Computed values

first intermediate in the aqueous cleavage of the Ge-Ge bond of GeH2(OH)-GeH3 (a cluster model of germanium) by OH⁻ with N(CH3)4⁺, 3 further explicit waters, etchant at 1 mol/L, its parts already together, associative path; at this point: adduct
functional: ωB97M-V/SMD//B3LYP-D4
Ge-Ge Wiberg bond order (bond to the leaving group): 0.95
intrinsic atomic orbital charge on the central Ge: 0.69 e
intrinsic atomic orbital charge on the leaving Ge: 0.21 e

Ge(OH)2F-GeH3 (Ge cluster model), second transition state of Ge-Ge bond cleavage by HF2⁻ in aqueous solution, 3 further explicit waters, etchant at 1 mol/L, associative path; at this point: Ge-F forms and 2 H transfers
functional: ωB97M-V/SMD//B3LYP-D4
Ge-Ge Wiberg bond order (bond to the leaving group): 0.90
intrinsic atomic orbital charge on the central Ge: 1.40 e
intrinsic atomic orbital charge on the leaving Ge: 0.28 e
Ge-F Wiberg bond order (forming bond): 0.11